an isolated system of one neutral potassium atom and one neutral manganese atom (putative electronic ground state) was studied in scalar-relativistic r²SCAN, where its highest occupied orbital energy (1.8 Å apart) equals -2.96 eV, its highest occupied orbital energy (2 Å apart) equals -2.71 eV, its highest occupied orbital energy (2.2 Å apart) equals -2.40 eV, its highest occupied orbital energy (2.4 Å apart) equals -2.14 eV, its highest occupied orbital energy (2.6 Å apart) equals -1.96 eV and its highest occupied orbital energy (2.8 Å apart) equals -1.83 eV.
Within scalar-relativistic r²SCAN, an isolated system of one neutral indium atom and one neutral hafnium atom (putative electronic ground state) is found to have a highest occupied orbital energy (0.4 Å apart) of -4.63 eV, a highest occupied orbital energy (0.45 Å apart) of -4.28 eV, a highest occupied orbital energy (0.5 Å apart) of -3.70 eV, a highest occupied orbital energy (0.6 Å apart) of -3.61 eV, a highest occupied orbital energy (0.7 Å apart) of -4.00 eV and a highest occupied orbital energy (0.8 Å apart) of -3.58 eV.
an isolated system of one neutral magnesium atom and one neutral barium atom (putative electronic ground state) was studied in scalar-relativistic r²SCAN, where its highest occupied orbital energy (3 Å apart) equals -2.88 eV, its highest occupied orbital energy (3.25 Å apart) equals -2.70 eV and its highest occupied orbital energy (3.5 Å apart) equals -2.93 eV.
an isolated system of one neutral bromine atom and one neutral rhenium atom (putative electronic ground state) was studied in scalar-relativistic r²SCAN, where its highest occupied orbital energy (0.8 Å apart) equals -4.56 eV, its highest occupied orbital energy (0.9 Å apart) equals -4.61 eV, its highest occupied orbital energy (1 Å apart) equals -4.53 eV, its highest occupied orbital energy (1.1 Å apart) equals -3.99 eV, its highest occupied orbital energy (1.2 Å apart) equals -5.13 eV and its highest occupied orbital energy (1.3 Å apart) equals -4.30 eV.
an isolated pair of neutral Fe and Y atoms (lowest electronic state found) was studied in scalar-relativistic r²SCAN, where its highest occupied orbital energy (1.2 Å apart) equals -2.89 eV, its highest occupied orbital energy (1.3 Å apart) equals -2.95 eV, its highest occupied orbital energy (1.4 Å apart) equals -3.05 eV, its highest occupied orbital energy (1.5 Å apart) equals -3.20 eV, its highest occupied orbital energy (1.6 Å apart) equals -3.23 eV and its highest occupied orbital energy (1.8 Å apart) equals -3.64 eV.
an isolated system of one neutral helium atom and one neutral arsenic atom (putative electronic ground state) was studied in scalar-relativistic r²SCAN, where its highest occupied orbital energy (0.3 Å apart) equals -6.93 eV, its highest occupied orbital energy (0.35 Å apart) equals -6.88 eV, its highest occupied orbital energy (0.4 Å apart) equals -6.76 eV, its highest occupied orbital energy (0.45 Å apart) equals -6.58 eV, its highest occupied orbital energy (0.5 Å apart) equals -6.37 eV and its highest occupied orbital energy (0.6 Å apart) equals -5.97 eV.
an isolated system of one neutral neon atom and one neutral cesium atom (putative electronic ground state) was studied in scalar-relativistic r²SCAN, where its highest occupied orbital energy (0.2 Å apart) equals -2.90 eV, its highest occupied orbital energy (0.25 Å apart) equals -3.54 eV, its highest occupied orbital energy (0.3 Å apart) equals -3.61 eV, its highest occupied orbital energy (0.4 Å apart) equals -1.87 eV, its highest occupied orbital energy (0.45 Å apart) equals -2.04 eV and its highest occupied orbital energy (0.5 Å apart) equals -2.98 eV.
Within scalar-relativistic r²SCAN, an isolated system of one neutral sodium atom and one neutral germanium atom (putative electronic ground state) is found to have a highest occupied orbital energy (1 Å apart) of -3.84 eV, a highest occupied orbital energy (1.1 Å apart) of -3.72 eV, a highest occupied orbital energy (1.2 Å apart) of -3.61 eV, a highest occupied orbital energy (1.3 Å apart) of -3.90 eV, a highest occupied orbital energy (1.4 Å apart) of -3.89 eV and a highest occupied orbital energy (1.5 Å apart) of -3.90 eV.
an isolated system of one neutral chromium atom and one neutral copper atom (putative electronic ground state) was studied in scalar-relativistic r²SCAN, where its highest occupied orbital energy (0.6 Å apart) equals -4.29 eV, its highest occupied orbital energy (0.7 Å apart) equals -3.93 eV, its highest occupied orbital energy (0.8 Å apart) equals -4.32 eV, its highest occupied orbital energy (0.9 Å apart) equals -4.29 eV, its highest occupied orbital energy (1 Å apart) equals -4.15 eV and its highest occupied orbital energy (1.1 Å apart) equals -3.97 eV.
Within scalar-relativistic r²SCAN, an isolated pair of neutral Be and Y atoms (lowest electronic state found) is found to have a highest occupied orbital energy (0.1 Å apart) of -4.14 eV, a highest occupied orbital energy (0.125 Å apart) of -4.14 eV, a highest occupied orbital energy (0.15 Å apart) of -4.15 eV, a highest occupied orbital energy (0.2 Å apart) of -4.23 eV, a highest occupied orbital energy (0.25 Å apart) of -4.31 eV and a highest occupied orbital energy (0.3 Å apart) of -3.75 eV.
an isolated system of one neutral niobium atom and one neutral osmium atom (putative electronic ground state) was studied in scalar-relativistic r²SCAN, where its highest occupied orbital energy (0.35 Å apart) equals -4.84 eV, its highest occupied orbital energy (0.4 Å apart) equals -3.08 eV, its highest occupied orbital energy (0.45 Å apart) equals -3.10 eV, its highest occupied orbital energy (0.5 Å apart) equals -3.11 eV, its highest occupied orbital energy (0.6 Å apart) equals -3.32 eV and its highest occupied orbital energy (0.7 Å apart) equals -3.45 eV.
an isolated system of one neutral potassium atom and one neutral rhenium atom (putative electronic ground state) was studied in scalar-relativistic r²SCAN, where its highest occupied orbital energy (0.7 Å apart) equals -6.62 eV, its highest occupied orbital energy (0.8 Å apart) equals -5.80 eV, its highest occupied orbital energy (0.9 Å apart) equals -5.05 eV, its highest occupied orbital energy (1 Å apart) equals -5.56 eV, its highest occupied orbital energy (1.1 Å apart) equals -5.19 eV and its highest occupied orbital energy (1.2 Å apart) equals -4.57 eV.
an isolated system of one neutral phosphorus atom and one neutral chlorine atom (putative electronic ground state) was studied in scalar-relativistic r²SCAN, where its highest occupied orbital energy (0.15 Å apart) equals -3.66 eV, its highest occupied orbital energy (0.2 Å apart) equals -2.38 eV, its highest occupied orbital energy (0.25 Å apart) equals -6.11 eV, its highest occupied orbital energy (0.3 Å apart) equals -8.61 eV, its highest occupied orbital energy (0.35 Å apart) equals -9.36 eV and its highest occupied orbital energy (0.4 Å apart) equals -6.97 eV.
an isolated system of one neutral lithium atom and one neutral molybdenum atom (putative electronic ground state) was studied in scalar-relativistic r²SCAN, where its highest occupied orbital energy (0.35 Å apart) equals -4.56 eV, its highest occupied orbital energy (0.4 Å apart) equals -4.08 eV, its highest occupied orbital energy (0.45 Å apart) equals -3.74 eV, its highest occupied orbital energy (0.5 Å apart) equals -3.48 eV, its highest occupied orbital energy (0.6 Å apart) equals -5.09 eV and its highest occupied orbital energy (0.7 Å apart) equals -5.14 eV.
Within scalar-relativistic r²SCAN, an isolated system of one neutral lithium atom and one neutral tungsten atom (putative electronic ground state) is found to have a highest occupied orbital energy (1.5 Å apart) of -4.90 eV, a highest occupied orbital energy (1.6 Å apart) of -4.12 eV, a highest occupied orbital energy (1.8 Å apart) of -3.97 eV, a highest occupied orbital energy (2 Å apart) of -3.91 eV and a highest occupied orbital energy (2.2 Å apart) of -3.81 eV.
Within scalar-relativistic r²SCAN, an isolated pair of neutral Al and Ar atoms (lowest electronic state found) is found to have a highest occupied orbital energy (0.9 Å apart) of -2.64 eV, a highest occupied orbital energy (1 Å apart) of -2.46 eV, a highest occupied orbital energy (1.1 Å apart) of -2.36 eV, a highest occupied orbital energy (1.2 Å apart) of -2.35 eV, a highest occupied orbital energy (1.3 Å apart) of -2.40 eV and a highest occupied orbital energy (1.4 Å apart) of -2.47 eV.
Within scalar-relativistic r²SCAN, an isolated pair of neutral Be and Ar atoms (lowest electronic state found) is found to have a highest occupied orbital energy (1.3 Å apart) of -3.72 eV, a highest occupied orbital energy (1.4 Å apart) of -3.72 eV, a highest occupied orbital energy (1.5 Å apart) of -3.74 eV, a highest occupied orbital energy (1.6 Å apart) of -3.80 eV, a highest occupied orbital energy (1.8 Å apart) of -4.00 eV and a highest occupied orbital energy (2 Å apart) of -4.30 eV.
an isolated system of one neutral silver atom and one neutral tungsten atom (putative electronic ground state) was studied in scalar-relativistic r²SCAN, where its highest occupied orbital energy (0.9 Å apart) equals -3.98 eV, its highest occupied orbital energy (1 Å apart) equals -4.18 eV, its highest occupied orbital energy (1.1 Å apart) equals -4.40 eV, its highest occupied orbital energy (1.2 Å apart) equals -4.52 eV, its highest occupied orbital energy (1.3 Å apart) equals -4.27 eV and its highest occupied orbital energy (1.4 Å apart) equals -4.42 eV.
Within scalar-relativistic r²SCAN, an isolated pair of neutral Co and Br atoms (lowest electronic state found) is found to have a highest occupied orbital energy (0.6 Å apart) of -6.05 eV, a highest occupied orbital energy (0.7 Å apart) of -5.58 eV, a highest occupied orbital energy (0.8 Å apart) of -6.02 eV, a highest occupied orbital energy (0.9 Å apart) of -5.84 eV, a highest occupied orbital energy (1 Å apart) of -5.14 eV and a highest occupied orbital energy (1.1 Å apart) of -5.40 eV.
Within scalar-relativistic r²SCAN, an isolated system of one neutral krypton atom and one neutral barium atom (putative electronic ground state) is found to have a highest occupied orbital energy (2.4 Å apart) of -2.83 eV, a highest occupied orbital energy (2.6 Å apart) of -2.85 eV, a highest occupied orbital energy (2.8 Å apart) of -2.87 eV, a highest occupied orbital energy (3 Å apart) of -2.91 eV, a highest occupied orbital energy (3.25 Å apart) of -2.96 eV and a highest occupied orbital energy (3.5 Å apart) of -3.02 eV.
Within scalar-relativistic r²SCAN, an isolated system of one neutral rubidium atom and one neutral niobium atom (putative electronic ground state) is found to have a highest occupied orbital energy (2.2 Å apart) of -2.49 eV, a highest occupied orbital energy (2.4 Å apart) of -2.57 eV, a highest occupied orbital energy (2.6 Å apart) of -2.44 eV and a highest occupied orbital energy (2.8 Å apart) of -2.21 eV.
an isolated pair of neutral Br and La atoms (lowest electronic state found) was studied in scalar-relativistic r²SCAN, where its highest occupied orbital energy (2.2 Å apart) equals -2.78 eV and its highest occupied orbital energy (2.4 Å apart) equals -3.01 eV.
Within scalar-relativistic r²SCAN, an isolated system of one neutral zirconium atom and one neutral gold atom (putative electronic ground state) is found to have a highest occupied orbital energy (1.4 Å apart) of -3.89 eV, a highest occupied orbital energy (1.5 Å apart) of -3.71 eV, a highest occupied orbital energy (1.6 Å apart) of -3.50 eV, a highest occupied orbital energy (1.8 Å apart) of -3.22 eV, a highest occupied orbital energy (2 Å apart) of -3.26 eV and a highest occupied orbital energy (2.2 Å apart) of -3.42 eV.
Within scalar-relativistic r²SCAN, an isolated system of one neutral magnesium atom and one neutral arsenic atom (putative electronic ground state) is found to have a highest occupied orbital energy (0.5 Å apart) of -4.58 eV, a highest occupied orbital energy (0.6 Å apart) of -6.42 eV, a highest occupied orbital energy (0.7 Å apart) of -6.04 eV, a highest occupied orbital energy (0.8 Å apart) of -6.06 eV, a highest occupied orbital energy (0.9 Å apart) of -6.07 eV and a highest occupied orbital energy (1 Å apart) of -6.05 eV.
an isolated system of one neutral copper atom and one neutral technetium atom (putative electronic ground state) was studied in scalar-relativistic r²SCAN, where its highest occupied orbital energy (2.2 Å apart) equals -4.06 eV.
an isolated system of one neutral scandium atom and one neutral palladium atom (putative electronic ground state) was studied in scalar-relativistic r²SCAN, where its highest occupied orbital energy (0.25 Å apart) equals -3.99 eV, its highest occupied orbital energy (0.3 Å apart) equals -6.66 eV, its highest occupied orbital energy (0.35 Å apart) equals -6.15 eV, its highest occupied orbital energy (0.4 Å apart) equals -5.09 eV, its highest occupied orbital energy (0.45 Å apart) equals -2.05 eV and its highest occupied orbital energy (0.5 Å apart) equals -2.55 eV.
Within scalar-relativistic r²SCAN, an isolated system of one neutral sodium atom and one neutral technetium atom (putative electronic ground state) is found to have a highest occupied orbital energy (0.5 Å apart) of -5.00 eV, a highest occupied orbital energy (0.6 Å apart) of -5.14 eV, a highest occupied orbital energy (0.7 Å apart) of -4.89 eV, a highest occupied orbital energy (0.8 Å apart) of -4.34 eV, a highest occupied orbital energy (0.9 Å apart) of -3.87 eV and a highest occupied orbital energy (1 Å apart) of -4.34 eV.
an isolated system of one neutral chlorine atom and one neutral arsenic atom (putative electronic ground state) was studied in scalar-relativistic r²SCAN, where its highest occupied orbital energy (0.5 Å apart) equals -2.40 eV, its highest occupied orbital energy (0.6 Å apart) equals -3.53 eV, its highest occupied orbital energy (0.7 Å apart) equals -3.27 eV, its highest occupied orbital energy (0.8 Å apart) equals -3.28 eV, its highest occupied orbital energy (0.9 Å apart) equals -3.33 eV and its highest occupied orbital energy (1 Å apart) equals -3.40 eV.
an isolated system of one neutral molybdenum atom and one neutral technetium atom (putative electronic ground state) was studied in scalar-relativistic r²SCAN, where its highest occupied orbital energy (0.3 Å apart) equals -4.15 eV, its highest occupied orbital energy (0.35 Å apart) equals -2.88 eV, its highest occupied orbital energy (0.4 Å apart) equals -3.00 eV, its highest occupied orbital energy (0.45 Å apart) equals -3.39 eV, its highest occupied orbital energy (0.5 Å apart) equals -3.90 eV and its highest occupied orbital energy (0.6 Å apart) equals -3.75 eV.
an isolated system of one neutral chlorine atom and one neutral lutetium atom (putative electronic ground state) was studied in scalar-relativistic r²SCAN, where its highest occupied orbital energy (0.7 Å apart) equals -3.62 eV, its highest occupied orbital energy (0.8 Å apart) equals -2.79 eV, its highest occupied orbital energy (0.9 Å apart) equals -3.35 eV, its highest occupied orbital energy (1 Å apart) equals -4.00 eV, its highest occupied orbital energy (1.1 Å apart) equals -3.71 eV and its highest occupied orbital energy (1.2 Å apart) equals -3.79 eV.
Within scalar-relativistic r²SCAN, an isolated system of one neutral silicon atom and one neutral gallium atom (putative electronic ground state) is found to have a highest occupied orbital energy (1.1 Å apart) of -6.45 eV, a highest occupied orbital energy (1.2 Å apart) of -6.19 eV, a highest occupied orbital energy (1.3 Å apart) of -5.94 eV, a highest occupied orbital energy (1.4 Å apart) of -5.69 eV, a highest occupied orbital energy (1.5 Å apart) of -5.47 eV and a highest occupied orbital energy (1.6 Å apart) of -5.27 eV.
an isolated system of one neutral magnesium atom and one neutral chlorine atom (putative electronic ground state) was studied in scalar-relativistic r²SCAN, where its highest occupied orbital energy (0.4 Å apart) equals -6.22 eV, its highest occupied orbital energy (0.45 Å apart) equals -4.41 eV, its highest occupied orbital energy (0.5 Å apart) equals -4.36 eV, its highest occupied orbital energy (0.6 Å apart) equals -4.22 eV, its highest occupied orbital energy (0.7 Å apart) equals -3.77 eV and its highest occupied orbital energy (0.8 Å apart) equals -3.39 eV.